First-principles data

| Formula | Space group | Method | Result | measured |
|---|---|---|---|---|
| RbIF6 | R-3m | GGA-PBE | density 3.24 g/cm³; cohesive energy 3.04 eV/atom | - |
| hexagonal intermetallic LaPdBi | P6<sub>3</sub>mc | r2SCAN+rVV10 | density 9.68 g/cm³; energy above competing phases 43 meV/atom; cohesive energy 4.79 eV/atom; states at Fermi level 0.07 per eV per atom | - |
| ilmenite NiMnO3 | R-3 | PBE+U | density 5.39 g/cm³ | - |
| tetragonal potassium nickel telluride (KNi<sub>2</sub>Te<sub>2</sub>) | I4/mmm | r2SCAN meta-GGA | density 5.69 g/cm³; energy above competing phases 24 meV/atom; cohesive energy 3.40 eV/atom; states at Fermi level 0.34 per eV per atom | - |
| orthorhombic Fe3B | Pnma | r2SCAN meta-GGA | density 7.45 g/cm³; energy above competing phases 21 meV/atom; cohesive energy 5.21 eV/atom; states at Fermi level 0.43 per eV per atom | Fe3B (tetragonal, I-4): density 7.3 g/cm³ (theoretical density) |
| trigonal strontium europium chloride (SrEu<sub>2</sub>Cl<sub>6</sub>) | P-3m1 | r2SCAN meta-GGA | density 3.96 g/cm³; energy above competing phases 6 meV/atom; cohesive energy 4.33 eV/atom | - |
| orthorhombic SiTe<sub>2</sub> (silicon ditelluride) | C222 | rev-vdW-DF2 | density 4.63 g/cm³ | SiTe2 (phase not stated): density 4.39 g/cm³ |
| hexagonal cesium lithium gadolinium iodide (Cs<sub>2</sub>LiGdI<sub>6</sub>) | P6<sub>3</sub>mc | GGA-PBE | density 3.85 g/cm³; energy above competing phases 61 meV/atom; cohesive energy 2.88 eV/atom | - |